First-principles data

formula; symmetry; case; method; remark; γ_surf [J/m²]; measured
Zr₈Au; I4/mmm; (001) surface, 4.2-Å-thick slab; hybrid DFT (HSE06); doubtful: it includes the strain energy of another functional's geometry; 1.4; -
CaLa₄Zn₅; P4/mmm; (110) surface, 10.4-Å-thick slab; DFT (r2SCAN); -; 0.8; -
Sr₄CaZn; P4/mmm; (110) surface, 11.1-Å-thick slab; PET-MAD-S 1.6 (machine-learned potential); -; 0.4; -
KScS2; R-3m; (11-20) surface, 7.6 Å film; DFT (PBEsol); -; 0.6; -
BaZrF₆; Cmme; (110) surface, 12.6-Å-thick slab; hybrid DFT (HSE06); -; 0.3; -
AgPbAsS₃; P2₁/c; (001) surface, 10.9-Å-thick slab; HISS+SOC; doubtful: it includes the strain energy of another functional's geometry; 0.3; -
PtPdCu₂; Fm-3m; (110) surface, 4.2-Å-thick slab; HISS+SOC; doubtful: it includes the strain energy of another functional's geometry; 1.5; -
LaYCu2O4; P-3m1; (11-20) surface, 3.7 Å film; vdW-DF3-opt2; doubtful: it includes the strain energy of another functional's geometry; 0.8; -
NiSiO3; C2/c; (001) surface, 9.7 Å film; BEEF-vdW; doubtful: it includes the strain energy of another functional's geometry; 1.0; -
AgCd2AlSe4; I-42m; (100) surface, 15.0 Å film; SCAN+rVV10; doubtful: it includes the strain energy of another functional's geometry; 0.7; -
MgZr₂Sn; I4/mmm; (100) surface, 6.5-Å-thick slab; DFT (PBEsol); -; 1.5; -
Ni3CuAl3; R3m; (11-20) surface, 6.7 Å film; DFT (LDA); doubtful: it includes the strain energy of another functional's geometry; 1.6; -
MgCd₄S₃Te₂; I-4m2; (100) surface, 8.6-Å-thick slab; DFT (PBEsol); -; 0.3; -
NbNi₂; P6₃/mmc; (10-10) surface, 4.1-Å-thick slab; hybrid DFT (HSE06); doubtful: it includes the strain energy of another functional's geometry; 2.2; -
TiW₃N₄; Imm2; (100) surface, 5.7-Å-thick slab; DFT (r2SCAN); -; 2.6; -
BaAlSnH; P3m1; (11-20) surface, 9.1-Å-thick slab; vdW-DF-cx; doubtful: it includes the strain energy of another functional's geometry; 0.9; -
MnCr₂WO₈; Cmmm; (100) surface, 9.5-Å-thick slab; hybrid DFT (HSE06); "not the ground state; doubtful: it includes the strain energy of another functional's geometry"; 1.4; -
ZnTe; P6₄22; (11-20) surface, 5.0-Å-thick slab; DFT (PBEsol); -; 0.4; ZnTe (F-43m): surface energy = 0.56 J/m² ((110) face, fracture energy, fracture experiments)
In₂Al₃P₄Sb; R3m; (11-20) surface, 8.2-Å-thick slab; sX-LDA; doubtful: it includes the strain energy of another functional's geometry; 0.8; -
Hf₂IrSi₂; Immm; (100) surface, 7.5-Å-thick slab; TM; doubtful: it includes the strain energy of another functional's geometry; 2.9; -
Au3GaSn; P21/m; (010) surface, 4.2 Å film; r2SCAN+SOC; doubtful: it includes the strain energy of another functional's geometry; 0.6; -
Mn₃Fe₂Co₂; R3m; (11-20) surface, 4.8-Å-thick slab; MACE-MPA-0 (machine-learned potential); -; 2.5; -
Hf₂TaMoSi₂; Pmc2₁; (110) surface, 9.7-Å-thick slab; hybrid DFT (HSE06); doubtful: it includes the strain energy of another functional's geometry; 3.1; -
Pd2Au2Ag3; C2/m; (001) surface, 12.5 Å film; hybrid DFT (HSE06); doubtful: it includes the strain energy of another functional's geometry; 1.0; -